Simulation summary

CoCu2Al4 (Cm) was studied in PBEsol (remark: without LO-TO splitting), where its maximum zone-center phonon frequency (no LO-TO splitting) equals 370 cm^-1.

LiNaTe (P4/nmm) was studied in PET-OMAD-S (machine-learned potential) (remark: without LO-TO splitting), where its maximum zone-center phonon frequency (no LO-TO splitting) equals 354 cm^-1.

Within PBEsol, Ca2CdSbBi (Cmc21) (remark: without LO-TO splitting) is found to have a maximum zone-center phonon frequency (no LO-TO splitting) of 228 cm^-1.

Within MACE-MPA-0 (machine-learned potential), AgScTe2O8 (Cmmm) (remark: without LO-TO splitting) is found to have a maximum zone-center phonon frequency (no LO-TO splitting) of 614 cm^-1.